| Compound | Space group | System | Method | Remark | Result |
|---|---|---|---|---|---|
| Ru | P63/mmc | in compression along [2-1-10], other stresses relaxed | r2SCAN meta-GGA | past the first instability in r2SCAN | transverse strain ε⊥ orthogonal to [0001] and the load under an applied compressive strain of 14% 5.1 %; transverse strain ε⊥ orthogonal to [0001] and the load under an applied compressive strain of 15.3% 6.3 %; transverse strain ε⊥ orthogonal to [0001] and the load under an applied compressive strain of 16% 7.4 %; transverse strain ε⊥ orthogonal to [0001] and the load under an applied compressive strain of 16.2% 7.8 %; transverse strain ε⊥ orthogonal to [0001] and the load under an applied compressive strain of 16.5% 8.5 %; transverse strain ε⊥ orthogonal to [0001] and the load under an applied compressive strain of 17% 9.6 % |
| AuAl2 (purple gold) | No. 225 | CaF2-type, under uniaxial tensile stress along [100] | r2SCAN meta-GGA | - | transverse strain perpendicular to the loading direction and to [010] at 1% tensile strain -0.4 %; transverse strain perpendicular to the loading direction and to [010] at 2.5% tensile strain -1.0 %; transverse strain perpendicular to the loading direction and to [010] at 5% tensile strain -1.9 %; transverse strain perpendicular to the loading direction and to [010] at 7.5% tensile strain -2.8 %; transverse strain perpendicular to the loading direction and to [010] at 10% tensile strain -3.7 %; transverse strain perpendicular to the loading direction and to [010] at 12.5% tensile strain -4.4 % |
| GaAs (gallium(III) arsenide) | No. 216 | under [221] uniaxial tensile stress | r2SCAN meta-GGA | - | transverse strain perpendicular to the loading direction and to [1-10] at 15% tensile strain -4.7 %; transverse strain perpendicular to the loading direction and to [1-10] at 17.5% tensile strain -5.3 %; transverse strain perpendicular to the loading direction and to [1-10] at 20% tensile strain -5.7 % |
| InP (indium(III) phosphide) | No. 216 | under [110] uniaxial tensile stress | r2SCAN meta-GGA | - | transverse strain perpendicular to the loading direction and to [001] at 1% tensile strain 0.0 %; transverse strain perpendicular to the loading direction and to [001] at 2.5% tensile strain 0.0 %; transverse strain perpendicular to the loading direction and to [001] at 5% tensile strain 0.0 %; transverse strain perpendicular to the loading direction and to [001] at 7.5% tensile strain 0.1 %; transverse strain perpendicular to the loading direction and to [001] at 10% tensile strain 0.2 %; transverse strain perpendicular to the loading direction and to [001] at 12.5% tensile strain 0.3 % |
| Si (elemental silicon) | No. 227 | ordered substitutional alloy with As occupying 1/8 of the Si sites, charge-neutral Si7As cell with P-43m symmetry, under [111] uniaxial tensile stress, remaining stresses zero | r2SCAN meta-GGA | - | transverse strain perpendicular to the loading direction and to [1-10] at 15% tensile strain -2.4 %; transverse strain perpendicular to the loading direction and to [1-10] at 17.5% tensile strain -2.6 %; transverse strain perpendicular to the loading direction and to [1-10] at 20% tensile strain -2.7 %; transverse strain perpendicular to the loading direction and to [1-10] at 22.5% tensile strain -2.7 %; transverse strain perpendicular to the loading direction and to [1-10] at 25% tensile strain -2.7 % |
| TiN | Fm-3m | in tension along [210], other stresses relaxed | r2SCAN meta-GGA | past the first instability in r2SCAN | transverse strain perpendicular to the loading direction and to [001] at 12.5% tensile strain -2.7 %; transverse strain perpendicular to the loading direction and to [001] at 15% tensile strain -3.2 %; transverse strain perpendicular to the loading direction and to [001] at 17.5% tensile strain -3.6 %; transverse strain perpendicular to the loading direction and to [001] at 20% tensile strain -3.9 % |
| CaF2 (calcium difluoride) | No. 225 | CaF2-type, under uniaxial tensile stress along [110] | r2SCAN meta-GGA | past the first instability in r2SCAN | transverse strain perpendicular to the loading direction and to [001] at 12.5% tensile strain -4.7 %; transverse strain perpendicular to the loading direction and to [001] at 15% tensile strain -5.5 %; transverse strain perpendicular to the loading direction and to [001] at 17.5% tensile strain -6.0 %; transverse strain perpendicular to the loading direction and to [001] at 20% tensile strain -6.5 %; transverse strain perpendicular to the loading direction and to [001] at 22.5% tensile strain -7.0 %; transverse strain perpendicular to the loading direction and to [001] at 25% tensile strain -7.5 % |
| MoSi2 (moly disilicide) | No. 139 | C11b, tension ∥ [001] plus a constant hydrostatic stress σh = 2 GPa (tensile), other σij relaxed, σ and ε referenced to the state under σh alone | r2SCAN meta-GGA | - | transverse strain perpendicular to the loading direction and to [100] at 1% tensile strain -0.2 %; transverse strain perpendicular to the loading direction and to [100] at 2.5% tensile strain -0.4 %; transverse strain perpendicular to the loading direction and to [100] at 5% tensile strain -0.8 %; transverse strain perpendicular to the loading direction and to [100] at 7.5% tensile strain -1.1 % |